Q: What does PBEsol give for zircon-type YbVO₄?
A: The Yb spin moment is 0.83 μB.